DFT results

DFT (r2SCAN) predicts that the Rb-Na-Au-Bi compound RbNaAuBi [Ama2] has a softest optical mode frequency at q = 0 (negative if unstable) of 27.63 1/cm.
r2SCAN+D3(BJ) predicts that 1T-hafnium disulfide [P-3m1] (under +3.6% shear between [1-100] and [11-20]) has a mean NN distance of 2.519 Å, a shortest Hf nearest-neighbour distance of 2.519 Å and a largest Hf–ligand distance in the first coordination shell of 2.550 Å.
r2SCAN0 gives Mg2AgInSe4 [I-42m] a theoretical E_g (direct) of 3.114 eV.
Stillinger-Weber (force field) gives Cd₃HgTe₄ (cadmium mercury telluride) [R3m] (under uniaxial strain of +0.75% in the [1-100] direction) a softest optical mode frequency at q = 0 (negative if unstable) of 31.45 1/cm.
PBEsol+DMFT predicts that CsLiMnTe2 [I-4m2] (+1.6% biaxial strain in the (001) plane, other dimensions held) (remark: not the ground state) has a largest long-lived d-shell local moment in the paramagnetic state of 4.822 μ_B and a largest instantaneous d-shell magnetic moment of 4.841 μ_B.
DFT (r2SCAN) predicts that the Mo-Ni compound Mo₄Ni₃ [P6/mmm] has a density of states within about 0.2 eV of the Fermi energy of 1.093 states/eV per atom.
DFT-PBEsol gives ScInAl₂N₄ (scandium indium aluminum nitride) [C2/m] a bulk modulus of 223 GPa.
revTPSS predicts that HfMoGaC (hafnium molybdenum gallium carbide) [P-3m1] has a density of states within about 0.2 eV of the Fermi energy of 0.324 states/eV per atom.